First-principles data

compound, case, method, remark, "log10 of the equilibrium fractional coverage of the molecular (non-dissociated) precursor state at 250 °C, ignoring its reactions"
amorphous SiO2 with 4.1 OH per nm², "HfCl4 adsorbed on a full inhibitor layer of pivalic acid (bound by tBuCOOH + OH* → C5H9O2* + H2O; 2.8 per nm²), 1.45 nm² cell, gas at 10 Pa", transition-state theory on ωB97M-V//r²SCAN+rVV10, not checked against measurements; one patch of a glass that a learned potential made; the slab has a lower form; with estimated vibrations, -1.0